Calculated properties

## beta-silicon carbide, (O_C + V_Si) complex, 3C polytype, charge +1, spin 3/2, about C3v symmetry, nucleus: C with 3 Si at 1.84 to 1.85 Å, with the most spin, mean of 3 alike
DFT-HSE06 results
remark: a state with opposed spins is lower; not HSE06's ground state
¹³C hyperfine tensor eigenvalue with the smallest absolute value: 13.3 MHz
intermediate-magnitude principal value of the ¹³C hyperfine tensor: 13.5 MHz
¹³C hyperfine tensor eigenvalue with the largest absolute value: 77.8 MHz
core spin-polarisation contribution to the ¹³C Fermi contact term: -24.6 MHz

## carbon (Fd-3m), Mg_C defect, charge +1, spin 3/2, about Td symmetry, nucleus: C with 4 C at 1.49 to 1.55 Å, 1.49 Å from the atom with the most spin, mean of 12 alike
DFT-HSE06 results
¹³C hyperfine tensor eigenvalue with the smallest absolute value: -3.58 MHz
intermediate-magnitude principal value of the ¹³C hyperfine tensor: -6.09 MHz
¹³C hyperfine tensor eigenvalue with the largest absolute value: -6.75 MHz
core spin-polarisation contribution to the ¹³C Fermi contact term: -0.20 MHz